Calculated properties

Formula	Space group	Theory	Average interband ε₂ between 800 and 2500 nm
Zr2IrCu	Pmc21	r2SCAN meta-GGA	41
hexagonal C2Sc4SeTe	P-6m2, No. 187	r2SCAN meta-GGA	7.2
tetragonal MnRh5S	P4/mmm, No. 123	r2SCAN meta-GGA	61
Ir3Zn	C2/m	r2SCAN meta-GGA	68